Ce3YN4 [Cmmm] by HSE06 → sizes of the largest moments within atomic spheres (Ce) 0.89 μB
strontium manganese hafnium sulfide (Sr2MnHfS5) [Cmc21, #36] by r²SCAN → bulk modulus 44 GPa